With HSE06 hybrid DFT, we obtain for Ga7As4Sb3 in R3m an energy of formation of -0.34 eV per atom.